Simulation summary

Crystal & Case & Functional & Remark & Polar displacement of the cations relative to the anions in the film's middle (in-plane magnitude) [Å] & Polar displacement of the cations relative to the anions in the film's middle (out-of-plane magnitude) [Å] \\
\hline
free-standing (010) slab of monoclinic (P21/c) Hf0.5Zr0.5O2 with 6 cation layers & Hf and Zr in alternate planes, at +3% biaxial strain, bare & r²SCAN+rVV10 & not checked against measurements & 0.102 & 0.006 \\